Calculated properties

theta-Al2O3 (space group C2/m), Mn migration by the interstitial mechanism, path: the lowest for long-range travel along one line, charge +2; DFT (PBEsol) (remark: the supercell may bias an open shell's anisotropy; not checked against measurements); lowest eigenvalue of the saddle-point elastic dipole tensor relative to the orientation-averaged ground state (positive for lattice expansion) -4.0 eV; middle eigenvalue of ΔP = P<sub>saddle</sub> − ⟨P<sub>ground</sub> state⟩, with ⟨ ⟩ the average over orientations (positive for lattice expansion) 1.8 eV; max. principal value of the migration dipole tensor, transition state minus orientational average of the ground state (> 0 for expansion) 6.5 eV
cubic La<sub>2</sub>O<sub>3</sub>, substitutional Zr on the La site (Zr<sub>La</sub>), lattice site of multiplicity 8 and Wyckoff letter a, bonded to 6 O, bond lengths averaging 2.45 Å; DD-RSH-CAM (remark: this charge state isn't settled); shortest Zr–O separation, defect charge +1 2.16 Å; Zr displacement from the ideal lattice site, charge state +1 0.00 Å; shortest Zr–O separation, defect charge -1 2.10 Å; Zr displacement from the ideal lattice site, charge state -1 0.38 Å